Calculated properties

At the r²SCAN-D4//ωB97M-V level, the gas-phase reaction MoHI3 → MoI2 + HI (remark: not checked against measurements; the products need a change of spin) shows a ΔH‡_298K for a single step of 254.6 kJ mol⁻¹.
At the ωB97M-V//ωB97X-D3(BJ) level, the gas-phase reaction Hf(CH3O)(MeCp)2(CH3) + SiH3NHSiH3 → Hf(N(SiH3)2)(MeCp)2(CH3) + CH3OH (second reactant: a molecular model of an imide bridge; surface modeled: silicon nitride) (remark: not checked against measurements) shows an activation enthalpy ΔH‡ at 298 K for the singlet pathway from isolated reactants of 50.8 kJ mol⁻¹.
According to ωB97M-V//ωB97X-D3(BJ), the protonolysis reaction SiHCl3(g) + HCOOH(g) → SiHCl2OCHO(g) + HCl(g) (remark: this method missed its lab check on activation energies) has an activation enthalpy ΔH‡ at 298 K for the singlet pathway from isolated reactants of 61.3 kJ mol⁻¹.
At the CCSD(T)//PBE0-D3(BJ) level, the gas-phase reaction ZnEt2 + H2O → ZnEt(OH) + C2H6 (remark: not checked against measurements; the barrier from the reactants' complex may be much higher) shows a ΔH‡ (298 K), one step, relative to separated reactants of 73.3 kJ mol⁻¹.
According to PW6B95-D3(BJ)//ωB97X-D3(BJ), the protonolysis channel of the gas-phase WF6 + (CH3)2NNH2 reaction leading to W(CH3N(CH3)NH)F5 + HF (remark: the same calculation in ωB97M-V missed its lab check on activation energies) has an activation enthalpy ΔH‡ at 298 K for the singlet pathway from isolated reactants of 55.8 kJ mol⁻¹.
At the PW6B95-D3(BJ)//ωB97X-D3(BJ) level, the gas-phase reaction HfCpCl3 + SiH3NHSiH3 → Hf(N(SiH3)2)CpCl2 + HCl (second reactant: a molecular model of an imide bridge; surface modeled: silicon nitride) (remark: not checked against measurements) shows an activation enthalpy ΔH‡ at 298 K for the singlet pathway from isolated reactants of 62.8 kJ mol⁻¹.
At the PBE0-D3(BJ)//ωB97X-D3(BJ) level, the gas-phase reaction between WOF4 and HCl yielding the addition product W(OH)ClF4 (remark: not checked against measurements) shows an activation enthalpy ΔH‡ at 298 K for the singlet pathway from isolated reactants of 69.7 kJ mol⁻¹.
At the r²SCAN-D4//ωB97X-D3(BJ) level, the gas-phase reaction between OsO4 and H2 yielding the addition product OsH(O)3(OH) (remark: not checked against measurements) shows an activation enthalpy ΔH‡ at 298 K for the singlet pathway from isolated reactants of 214.6 kJ mol⁻¹.
At the ωB97M-V//PBE0-D3(BJ) level, the gas-phase reaction ZrCl4 + H2S → ZrCl3(SH) + HCl (remark: not checked against measurements; the saddle lies below the separated products; the barrier from the reactants' complex may be much higher) shows a ΔH‡ (298 K), one step, relative to separated reactants of 65.2 kJ mol⁻¹, a single-step activation free energy from separated reactants at 298 K and 1 bar of 105 kJ mol⁻¹, a single-step activation free energy from separated reactants at 500 K and 1 bar of 132 kJ mol⁻¹ and a single-step activation free energy from separated reactants at 700 K and 1 bar of 159 kJ mol⁻¹.
At the r²SCAN-D4//PBE0-D3(BJ) level, the gas-phase reaction ZnHPh → Zn + C6H6 (remark: not checked against measurements) shows a ΔH‡_298K for a single step of 308.9 kJ mol⁻¹.
According to ωB97M-V//PBE0-D3(BJ), the gas-phase reaction Ir(hfac)(CO)2 → Ir(CF3)(CO)2 + CF3C(O)CHCO (hfac: hexafluoroacetylacetonate) (remark: this method missed its lab check on main-group barriers; the saddle lies below the separated products; a bond opens before this saddle, over an unknown barrier) has an activation enthalpy ΔH‡ at 298 K, one step of 256.7 kJ mol⁻¹.
At the PBE0-D3(BJ) level, the gas-phase reaction Al(nBu)Cl2 → AlHCl2 + C4H8 (C4H8: 1-butene) (remark: the same calculation in ωB97M-V missed its lab check; the saddle lies below the separated products) shows a ΔH‡_298K for a single step of 132.6 kJ mol⁻¹ and an activation entropy ΔS‡ at T = 298 K and p = 1 bar for a single step of -6 J/(mol K).
According to CCSD(T)//ωB97M-V, the gas-phase reaction NbI5 + NH3 → NbI4(NH2) + HI (remark: not checked against measurements; the barrier from the reactants' complex may be much higher) has a ΔH‡ (298 K), one step, relative to separated reactants of 37.7 kJ mol⁻¹.
According to ωB97M-V//PBE0-D3(BJ), the gas-phase reaction TaI5 + H2O → TaI4(OH) + HI (remark: not checked against measurements; the barrier from the reactants' complex may be much higher) has a ΔH‡ (298 K), one step, relative to separated reactants of 13.3 kJ mol⁻¹, a single-step activation free energy from separated reactants at 298 K and 1 bar of 56 kJ mol⁻¹, a single-step activation free energy from separated reactants at 500 K and 1 bar of 86 kJ mol⁻¹ and a single-step activation free energy from separated reactants at 700 K and 1 bar of 116 kJ mol⁻¹.
At the CCSD(T)//PBE0-D3(BJ) level, the gas-phase reaction Lu(NEtMe)3 → LuH(NEtMe)2 + MeN=CHMe (remark: not checked against measurements; the saddle lies below the separated products) shows a ΔH‡_298K for a single step of 84.3 kJ mol⁻¹.
At the PW6B95-D3(BJ)//ωB97X-D3(BJ) level, the gas-phase reaction between VOCl3 and SiH4 yielding the addition product VH(SiH3O)Cl3 (remark: not checked against measurements) shows an activation enthalpy ΔH‡ at 298 K for the singlet pathway from isolated reactants of 96.6 kJ mol⁻¹.